First-principles data

SiI2OCH(CH3)2* dissociation to SiIOCH(CH3)2* + I* on the Ti5Si3(0001) surface exposing both Si and Ti | optB88-vdW//rev-vdW-DF2 (remark: the same calculation in rev-vdW-DF2 missed its lab check; the program warned about an electronic state; the barrier may be far too high, as the path may not begin at the reactant's lowest pose) | activation barrier relative to the adsorbed reactant 0.63 eV
elementary step H2* → 2H* on Mo(321) in the presence of 3.0 (CH3)3CN* per nm², 1.67 nm² surface supercell | rev-vdW-DF2 (remark: this method missed its lab check on clean surfaces' barriers; the layer rearranges into a higher form than its reference, and a lower one may exist; an adsorbed state may be short-lived; it may split as it lands; the layer has a lower arrangement that the search missed; the search may have missed a lower arrangement of the layer) | activation barrier relative to the adsorbed reactant 0.01 eV
Al–Cl bond cleavage in Al(CH3CH(CH2)CH3)Cl* to give Al(CH3CH(CH2)CH3)* and Cl* on Al-terminated NiAl(100) | rev-vdW-DF2 (remark: this method missed its lab check) | activation barrier relative to the adsorbed reactant 0.11 eV
the reaction CH3CH2I* → C2H5* + I* on Rh(111) precovered with 1.9 acac per nm², 1.57 nm² cell, acac: acetylacetonate | RPBE//rev-vdW-DF2 (remark: the reactant is unbound in this method, so this means little) | activation barrier relative to the adsorbed reactant 0.66 eV
SiCl2F* → SiClF* + Cl* on the Mo/Si-terminated (110) surface of tetragonal MoSi2 | r²SCAN+rVV10//rev-vdW-DF2 (remark: the same calculation in rev-vdW-DF2 missed its lab check) | activation barrier relative to the adsorbed reactant 0.02 eV
the reaction AlH(N(CH3)2)* → Al(N(CH3)2)* + H* on Al-terminated D023-ZrAl3(110) | rev-vdW-DF2 (remark: this method missed its lab check) | activation barrier relative to the adsorbed reactant 0.66 eV
reaction Ir(MeCp)(chd)* → Ir(chd)* + (MeCp)* on Ir(211) precovered with 7.7 NH per nm², 1.82 nm² cell, chd: 1,3-cyclohexadiene | r²SCAN+rVV10//rev-vdW-DF2 (remark: the same calculation in rev-vdW-DF2 missed its lab check on clean surfaces' barriers; an adsorbate's ring lies on the surface, and has nearly left its metal; the barrier may be far too high, as the path may not begin at the reactant's lowest pose) | activation barrier relative to the adsorbed reactant 0.53 eV
the reaction CHCCHCHCHC* → CHCHCHC* + CHC* on Ni/Si-terminated NiSi(010) (axes b < a < c) | rev-vdW-DF2 (remark: this method missed its lab check; the surface itself rearranges; a much lower path may exist) | activation barrier relative to the adsorbed reactant 2.12 eV
reaction SiH3N(CH3)2* → N(CH3)2* + SiH3* on Si-terminated MnP-type RhSi(011) (axes b < a < c) precovered with 3.8 CH2CHCH2 per nm², 1.58 nm² surface supercell | rev-vdW-DF2 (remark: this method missed its lab check on clean surfaces' barriers; the layer rearranges into a higher form than its reference, and a lower one may exist; an adsorbed state may be short-lived; it may split as it lands; the layer has a lower arrangement that the search missed; only an estimate, as no saddle converged) | activation barrier relative to the adsorbed reactant 0.12 eV
CH2C(CH)N* dissociation to CHC(CH)N* + H* on the CoSi2(110) surface exposing both Co and Si | r²SCAN+rVV10//rev-vdW-DF2 (remark: the same calculation in rev-vdW-DF2 missed its lab check) | activation barrier relative to the adsorbed reactant 0.67 eV
loss of C2H5 from adsorbed Al(C2H5)3, giving Al(C2H5)2* and C2H5*, on Al-terminated Al3Ti(110) already carrying 5.0 C2H5 per nm², 1.4 nm² surface supercell | RPBE//rev-vdW-DF2 (remark: it may split as it lands; the layer rearranges into a higher form than its reference, and a lower one may exist; further bonds break past the saddle; the reactant is unbound in this method, so this means little) | activation barrier relative to the adsorbed reactant 3.40 eV
reaction Ta(NH3)(Cp)* → Ta(NH3)* + (Cp)* on N-terminated ε-TaN(10-11) | r²SCAN+rVV10//rev-vdW-DF2 (remark: the same calculation in rev-vdW-DF2 missed its lab check; the barrier may be far too high, as the path may not begin at the reactant's lowest pose; DFT didn't follow the whole path) | activation barrier relative to the adsorbed reactant 1.64 eV
reaction Ti(N(CH3)2)3(Cp)* → Ti(cyclo[CCHCHCHCH])(N(CH3)2)3* + H* on Si-terminated C54-TiSi2(111) | r²SCAN+rVV10//rev-vdW-DF2 (remark: the same calculation in rev-vdW-DF2 missed its lab check) | activation barrier relative to the adsorbed reactant 1.11 eV | transition-state energy referenced to the vapor-phase reactant -0.25 eV
WBr5* → WBr4* + Br* on the Si-terminated tetragonal WSi2(112) surface with 3.2 N(CH3)2/nm² preadsorbed, 1.24 nm² surface supercell | RPBE//rev-vdW-DF2 (remark: the barrier may be too high, as the path starts above the reactants' lowest state; the surface itself rearranges; the layer rearranges into a higher form than its reference, and a lower one may exist; the reactant is unbound in this method, so this means little) | activation barrier relative to the adsorbed reactant 0.64 eV
surface reaction cyclo[C(CH)CCCHCH]* → CHC(C)CHCHC* on a Ni2Al3(10-11) surface terminated by Al | optB88-vdW//rev-vdW-DF2 (remark: the same calculation in rev-vdW-DF2 missed its lab check; the saddle has no imaginary mode on a rigid slab; the barrier may be too low, as DFT didn't follow the whole path) | activation barrier relative to the adsorbed reactant 1.27 eV
the reaction CH3CH2OH* → CH3CH2O* + H* on Ru(0001) precovered with 1.3 hfac per nm², 1.59 nm² cell, hfac: hexafluoroacetylacetonate | optB88-vdW//rev-vdW-DF2 (remark: the same calculation in rev-vdW-DF2 missed its lab check on clean surfaces' barriers; the barrier may be too high, as the path starts above the reactants' lowest state) | activation barrier relative to the adsorbed reactant 1.29 eV | activation energy of the reverse reaction from the separately adsorbed products 1.66 eV
Hf(NH)F3* dissociation to Hf(NH)F2* + F* on the HfN(100) surface exposing both Hf and N | RPBE//rev-vdW-DF2 | activation barrier relative to the adsorbed reactant 1.11 eV
the reaction SiH2Cl2* → SiHCl2* + H* on Si-terminated IrSi(011) (axes b < a < c) precovered with 19.1 Ir per nm², 1.57 nm² cell | RPBE//rev-vdW-DF2 (remark: the surface itself rearranges; it may split as it lands; the saddle is mainly another motion than the bond's breaking; the reactant is unbound in this method, so this means little) | activation barrier relative to the adsorbed reactant 0.21 eV
the reaction CH3OH* → CH3* + OH* on Al/Cu-terminated θ-CuAl2(101) | RPBE//rev-vdW-DF2 | activation barrier relative to the adsorbed reactant 1.24 eV | transition-state energy referenced to the vapor-phase reactant 1.00 eV
the reaction ScCp2Cl* → Sc(cyclo[CCHCHCHCH])CpCl* + H* on Al/Sc-terminated Al3Sc(111) precovered with 10.3 H per nm², 2.03 nm² cell | optB88-vdW//rev-vdW-DF2 (remark: the same calculation in rev-vdW-DF2 missed its lab check on clean surfaces' barriers) | activation barrier relative to the adsorbed reactant 1.26 eV | ΔE_TS relative to the clean surface (gas-phase reference for both) 0.73 eV
the reaction AlCl3* → AlCl2* + Cl* on Al-terminated RuAl(100) precovered with 14.9 Al per nm², 1.07 nm² cell | optB88-vdW//rev-vdW-DF2 (remark: the same calculation in rev-vdW-DF2 missed its lab check on clean surfaces' barriers; the layer is metastable) | activation barrier relative to the adsorbed reactant 0.31 eV | transition-state energy referenced to the vapor-phase reactant -1.28 eV
reaction Zr(CH3O)(MeCp)2* → Zr(CH3O)(MeCp)* + (MeCp)* on Si-terminated ZrSi2(021) (axes c < a < b) | optB88-vdW//rev-vdW-DF2 (remark: the same calculation in rev-vdW-DF2 missed its lab check; a much lower path may exist) | activation barrier relative to the adsorbed reactant 1.13 eV
reaction Co(iPr-dad)2* → Co(CH3CH(CH3)NCHCNCH(CH3)CH3)(iPr-dad)* + H* on Co/Si-terminated CoSi(100) precovered with 1.9 N(CH3)2 per nm², 1.56 nm² cell, iPr-dad: 1,4-diisopropyl-1,4-diazabutadiene | r²SCAN+rVV10//rev-vdW-DF2 (remark: the same calculation in rev-vdW-DF2 missed its lab check on clean surfaces' barriers; the energy of spin polarization is rev-vdW-DF2's; the slab's lower magnetic state isn't used) | activation barrier relative to the adsorbed reactant 0.80 eV | ΔE_TS relative to the clean surface (gas-phase reference for both) 0.52 eV
Cl atom transfer from adsorbed CH3Cl to the Si-terminated Mo5Si3(110) surface, leaving CH3* | rev-vdW-DF2 (remark: this method missed its lab check) | activation barrier relative to the adsorbed reactant 0.39 eV | transition-state energy referenced to the vapor-phase reactant -0.06 eV